Simulation summary

## amorphous carbon hydrogenated to 36 at.% H (model composition C₉₆H₅₄), one NO molecule, at one cell's lowest site, centred 2.25 Å from the nearest atom of the undisturbed glass, closest contact O to H 2.31 Å, at rest
r2SCAN+rVV10 results
remark: the glass is a bond-switching model; the search can miss sites where the gas takes an electron or reacts
molecular Bader charge: -0.14 e
guest-to-free-molecule spin moment ratio: 1
molecular bond length d: 1.176 Å
max. atomic displ. (host atoms): 0.16 Å
E_strain (glass): 0.02 eV

## InGaZnO4 (P2/m), Au on Ga's site, Ga and Zn ordered in rows, charge +1, spin 1/2, about Cs symmetry, nucleus: O with 1 Au at 1.98 Å and 3 In at 2.22 to 2.39 Å, 3.1 Å from the atom with the most spin
DFT-HSE06 results
¹⁷O principal hyperfine coupling constant (smallest in magnitude): 0.19 MHz
¹⁷O principal hyperfine coupling constant (middle by magnitude): 3.32 MHz
¹⁷O HFC principal value A_ii (greatest in magnitude): -10.6 MHz
core-polarization contribution to the ¹⁷O isotropic hyperfine coupling constant: 1.79 MHz